Simulation summary

Formula & Space group & System & Functional & Remark & Result & expt. \\
\hline
TiO2-II & Pbcn & (001) surface, 9.8 Å film & DFT-r2SCAN & doubtful: it includes the strain energy of another functional's geometry & γ$_{surf}$ 1.32 J m-2 & TiO2 (rutile, P42/mnm): mean surface energy = 2.2 J/m² (anhydrous surface) \\
TaMoS3Se & P3m1 & - & rSCAN & doubtful & N(E) within ~0.4 eV of E$_{F}$ 0.335 states/eV per atom & - \\